Computed values

reactant complex of the gas-phase oxidative addition MoCp(CO)(NO) + NH3 → MoH(NH2)Cp(CO)(NO), singlet state by r2SCAN-D4//ωB97X-D3(BJ) (ωB97X-V for some structures) (remark: not checked against measurements) → enthalpy at 298 K relative to the separated reactants -141.6 kJ/mol
product complex of the gas-phase silylation CoCp(CO)2 + SiH4 → Co(SiH3)(CO)2 + CpH, singlet state by ωB97M-V//ωB97X-D3(BJ) (remark: not checked against measurements) → enthalpy at 298 K relative to the separated reactants 17.3 kJ/mol
initial complex formed between SiH2Cl2 and HN(CH3)2 in the gas phase before protolytic cleavage to SiH2ClN(CH3)2 and HCl, singlet state by ωB97M-V//ωB97X-D3(BJ) (remark: not checked against measurements) → enthalpy at 298 K relative to the separated reactants -37.7 kJ/mol
the reactant complex of the gas-phase ligand exchange AlCl3 + Al(N(CH3)2)3 → Al(N(CH3)2)Cl2 + Al(N(CH3)2)2Cl, singlet by PBE0-D3(BJ)//ωB97X-D3(BJ) (remark: not checked against measurements) → enthalpy at 298 K relative to the separated reactants -48.9 kJ/mol
reactant complex of the gas-phase protolysis Ir(MeCp)(cod) + HCOOH → Ir(HCOO)(cod) + MeCpH, singlet; MeCpH: 1-methylcyclopentadiene, cod: 1,5-cyclooctadiene by r2SCAN-D4//ωB97X-D3(BJ) (remark: not checked against measurements) → enthalpy at 298 K relative to the separated reactants -37.9 kJ/mol
gas-phase RhCl(CO)2···Si2H6 adduct formed prior to ligand exchange to RhH(CO)2 and SiH3SiH2Cl, singlet state by PW6B95-D3(BJ)//ωB97X-D3(BJ) (remark: not checked against measurements) → enthalpy at 298 K relative to the separated reactants -86.5 kJ/mol
the product complex of the gas-phase ligand exchange Al(CH3)2Cl + Zn(C2H5)2 → Al(C2H5)(CH3)Cl + Zn(C2H5)(CH3), singlet by PBE0-D3(BJ)//ωB97X-D3(BJ) (remark: not checked against measurements) → enthalpy at 298 K relative to the separated reactants -64.7 kJ/mol
reactant complex of the gas-phase addition Mo((CH3)3CN)2(N(CH3)2)2 + H2O → Mo((CH3)3CNH)((CH3)3CN)(N(CH3)2)2(OH), singlet state by PW6B95-D3(BJ)//ωB97X-D3(BJ) (remark: not checked against measurements) → enthalpy at 298 K relative to the separated reactants -21.0 kJ/mol
MoO2Br2···Si(OH)(OSiH3)3 precursor complex en route to MoO(OSi(OSiH3)3)(OH)Br2 in the gas phase, singlet; second reactant: a molecular model of a lone silanol; surface modeled: silica by PW6B95-D3(BJ)//ωB97X-D3(BJ) (remark: not checked against measurements) → enthalpy at 298 K relative to the separated reactants -45.0 kJ/mol
product complex of the gas-phase ligand exchange AlH(CH3)2 + AlH3 → AlH2(CH3) + AlH2(CH3), singlet state by ωB97M-V//ωB97X-D3(BJ) (remark: not checked against measurements) → enthalpy at 298 K relative to the separated reactants -140.1 kJ/mol
intermediate of the gas-phase ligand exchange Cu(Me-amd) + BH3 → CuH + BH2N(C(CH3)(NCH3))(CH3), singlet, with both the old and the new bonds; Me-amd: N,N'-dimethylacetamidinate by PW6B95-D3(BJ)//ωB97X-D3(BJ) (remark: not checked against measurements) → enthalpy at 298 K relative to the separated reactants -266.4 kJ/mol
pre-reaction complex for the gas-phase abstraction reaction RuF5 + SiCl3 → RuF4 + SiCl3F, quintet by PW6B95-D3(BJ)//ωB97X-D3(BJ) (remark: not checked against measurements) → enthalpy at 298 K relative to the separated reactants -76.8 kJ/mol
the reactant complex of the gas-phase oxidative addition CuCl + HCl → CuHCl2, singlet by ωB97M-V//ωB97X-D3(BJ) (remark: not checked against measurements) → enthalpy at 298 K relative to the separated reactants -76.1 kJ/mol
product adduct in the gas-phase ligand-exchange reaction of RhCl3 with Al(C2H5)3 to give Rh(C2H5)Cl2 and Al(C2H5)2Cl, singlet state by PBE0-D3(BJ)//ωB97X-D3(BJ) (remark: not checked against measurements; a ground state's spin is unsure) → enthalpy at 298 K relative to the separated reactants -414.3 kJ/mol
gas-phase WO2Cl2···BH3 adduct formed prior to ligand exchange to WH(O)2Cl and BH2Cl, singlet state by PBE0-D3(BJ)//ωB97X-D3(BJ) (remark: not checked against measurements) → enthalpy at 298 K relative to the separated reactants -106.9 kJ/mol
entrance-channel complex for C6H5NH2(g) + Si(O)(OSiH3)2(g) → Si(OH)(OSiH3)2(NHC6H5)(g), singlet; second reactant: a molecular model of a silanone, which is an Si=O; surface modeled: silica by PBE0-D3(BJ)//ωB97X-D3(BJ) (remark: not checked against measurements) → enthalpy at 298 K relative to the separated reactants -135.3 kJ/mol
reactant complex of the gas-phase ligand exchange Ir(acac)(CO)2 + AlCl3 → IrCl(CO)2 + Al(acac)Cl2, singlet; acac: acetylacetonate by ωB97M-V//ωB97X-D3(BJ) (remark: not checked against measurements) → enthalpy at 298 K relative to the separated reactants -112.7 kJ/mol
the product complex of the gas-phase ligand exchange Pt(acac)2 + AlCl3 → Pt(acac)Cl + Al(acac)Cl2, singlet; acac: acetylacetonate by ωB97M-V//ωB97X-D3(BJ) (remark: not checked against measurements) → enthalpy at 298 K relative to the separated reactants -179.2 kJ/mol
product adduct in the gas-phase ligand-exchange reaction of BBr3 with AlH(CH3)2 to give BHBr2 and Al(CH3)2Br, singlet state by ωB97M-V//ωB97X-D3(BJ) (remark: not checked against measurements) → enthalpy at 298 K relative to the separated reactants -161.1 kJ/mol
pre-reaction complex for the gas-phase abstraction reaction IrCl3 + CH3 → IrCl2 + CH3Cl, quartet PES by r2SCAN-D4//ωB97X-D3(BJ) (remark: not checked against measurements; strong spin-orbit coupling is left out) → enthalpy at 298 K relative to the separated reactants -189.7 kJ/mol
product adduct in the gas-phase ligand-exchange reaction of GaF3 with SiH2Cl2 to give GaClF2 and SiH2ClF, singlet state by ωB97M-V//ωB97X-D3(BJ) (remark: not checked against measurements) → enthalpy at 298 K relative to the separated reactants -131.6 kJ/mol
pre-reactive complex for the oxidative addition reaction Mo(CO)5 + CH3OH → MoH(CH3O)(CO)5 in the gas phase, singlet state by PBE0-D3(BJ)//ωB97X-D3(BJ) (remark: not checked against measurements) → enthalpy at 298 K relative to the separated reactants -86.1 kJ/mol
product complex of the gas-phase ligand exchange Ti(N(CH3)2)3Cp + BH3 → TiH(N(CH3)2)2Cp + BH2N(CH3)2, singlet state by ωB97M-V//ωB97X-D3(BJ) (remark: not checked against measurements) → enthalpy at 298 K relative to the separated reactants -178.5 kJ/mol
reactant complex of the gas-phase oxidative addition Ru(dmbd)(CO)2 + HI → RuH(dmbd)I(CO)2, singlet; dmbd: 2,3-dimethylbutadiene by ωB97M-V//ωB97X-D3(BJ) (remark: not checked against measurements) → enthalpy at 298 K relative to the separated reactants -67.2 kJ/mol
the reactant complex of the gas-phase reaction CH3CH2OH + Si(O)(OSiH3)3 → CH3CHOH + Si(OH)(OSiH3)3, doublet; second reactant: a molecular model of a non-bridging oxygen, which is an Si-O radical; surface modeled: silica by r2SCAN-D4//ωB97X-D3(BJ) (remark: not checked against measurements) → enthalpy at 298 K relative to the separated reactants -46.2 kJ/mol
product complex for the gas-phase silylation reaction SnCl2 + SiH4 → Sn(SiH3)Cl + HCl, singlet state by ωB97M-V//ωB97X-D3(BJ) (remark: not checked against measurements) → enthalpy at 298 K relative to the separated reactants 104.9 kJ/mol
the reactant complex of the gas-phase ligand exchange RhF6 + AlCl3 → RhClF5 + AlCl2F, quartet by r2SCAN-D4//ωB97X-D3(BJ) (remark: not checked against measurements) → enthalpy at 298 K relative to the separated reactants -174.6 kJ/mol
reactant complex (RC) for the abstraction Zn(C2H5)2(g) + Cl(g) → Zn(C2H4)(C2H5)(g) + HCl(g), 2S+1 = 2 by PW6B95-D3(BJ)//ωB97X-D3(BJ) (remark: not checked against measurements) → enthalpy at 298 K relative to the separated reactants -213.0 kJ/mol
pre-reactive complex for the oxidative addition reaction MoCl4 + NH3 → MoH(NH2)Cl4 in the gas phase, spin triplet by PBE0-D3(BJ)//ωB97X-D3(BJ) (remark: not checked against measurements) → enthalpy at 298 K relative to the separated reactants -105.9 kJ/mol
exit-channel complex of the gas-phase InF3 + SiCl3 → InF2 + SiCl3F abstraction, 2S+1 = 2 by PBE0-D3(BJ)//ωB97X-D3(BJ) (remark: not checked against measurements) → enthalpy at 298 K relative to the separated reactants -232.1 kJ/mol
the reactant complex of the gas-phase oxidative addition Ir(acac)(CO) + CH3OH → IrH(CH3O)(acac)(CO), singlet; acac: acetylacetonate by PBE0-D3(BJ)//ωB97X-D3(BJ) (remark: not checked against measurements) → enthalpy at 298 K relative to the separated reactants -132.6 kJ/mol
intermediate in the gas-phase ligand-exchange reaction YCl3 + BH3 → YHCl2 + BH2Cl, singlet state, old and new bonds both present by PBE0-D3(BJ)//ωB97X-D3(BJ) (remark: not checked against measurements) → enthalpy at 298 K relative to the separated reactants -130.1 kJ/mol